{"compound": "AgF2H", "space_group": "R-3m", "method": "r2SCAN meta-GGA", "electron band mass [m₀]": 0.56}
{"compound": "Fe2Si", "space_group": "P-3m1", "system": "-0.5% biaxial strain in the (0001) plane", "method": "MACE-MPA-0 (machine-learned potential)", "volume [A^3/atom]": 10.9}
{"compound": "CrFCl2", "space_group": "Immm", "method": "r²SCAN+rVV10", "net magnetization [μB/atom]": 0.75}
{"compound": "Al3As2InN2", "space_group": "Cm", "system": "6 GPa", "method": "mBEEF", "theoretical band gap E_g [eV]": 0.00}
{"compound": "CoGeRhTi", "space_group": "R3m", "system": "(0001) plane strained biaxially by -0.8%", "method": "r2SCAN meta-GGA", "largest local magnetic moment (spin contribution) [Bohr magnetons]": 1.551}
{"compound": "K2NbO6Ta", "space_group": "Imm2", "method": "HSE06 hybrid DFT", "volume [A^3/atom]": 12.8}
{"compound": "C6H4ClNO", "space_group": "P21", "system": "1 GPa", "method": "r²SCAN+D3(BJ)", "theoretical smallest direct gap [eV]": 1.107}
{"compound": "Br3F", "space_group": "Cmc21", "system": "4 GPa", "method": "DFT-LDA", "electron band mass [m₀]": 0.46}